DFT results

Within SCAN+rVV10, BaSr2Sc2O6 (I4/mmm, no. 139) (remark: doubtful: it includes the strain energy of another functional's geometry) is found to have an E_form of -3.4 eV atom⁻¹. chalcopyrite copper indium disulfide (+3% uniaxial strain along [100], other dimensions held) was studied in DFT-PBEsol, where its reflectivity R(λ = 589 nm) equals 29.00 %, its real refractive index (589 nm) equals 2.887, its imaginary part of the refractive index at 589 nm equals 1.075, its real refractive index (193 nm) equals 2.165 and its imaginary part of the refractive index at 193 nm equals 1.795. In experiments on unstrained CuInS2 (chalcopyrite, I-42d), the refractive index is 2.6. Within DFT-PBEsol, YGaCO (R-3m, no. 166) is found to have an elastic-constant Debye temperature TD of 573.9 K. Within DFT-HSE06, Ag2SrCaMg2Si2N6 (C2, no. 5) is found to have a theoretical minimum direct band gap of 2.695 eV and a reciprocal of the direction-averaged inverse hole effective mass of 1.326 m_e. Within MACE-MPA-0 (machine-learned potential), PdNi7Si8 (Cm, no. 8) (+2% biaxial strain in the (010) plane) is found to have an E_strain of 3.877 meV per atom and an average in-plane stress (tensile positive) of 2.527 GPa. Au2Ge3 (P63/mmc, no. 194) was studied in MS-PBEl, where its D(E) averaged from about 0.2 eV below to about 0.2 eV above EF equals 0.419 states/eV per atom. PtCo2PdNi4 (Pmmm, no. 47) (-0.5% uniaxial strain along [100]) was studied in EAM (force field), where its average volume per atom equals 12 Å^3/atom. ScGa2AlN4 (Pm, no. 6) was studied in r2SCAN0, where its theoretical minimum direct band gap equals 5.017 eV. Within DFT-HSE06, GaAl3BP5 (R3m, no. 160) is found to have a theoretical minimum direct band gap of 1.877 eV. Within DFT-r2SCAN, BeZrIrAl (F-43m) is found to have an a-axis length of 6.203 Å, a D_calc of 8.891 g cm⁻³ and an average distance from each atom to its closest neighbor of 2.686 Å. Within DFT-PBEsol, Mn8P2Sb5As (Cm, no. 8) is found to have an E_form of -0.1 eV atom⁻¹. Within DFT-PBEsol, SnGe3O8 (C2/m, no. 12) (-2% uniaxial strain along [100]) is found to have an electron effective mass m* of 0.21 m_e.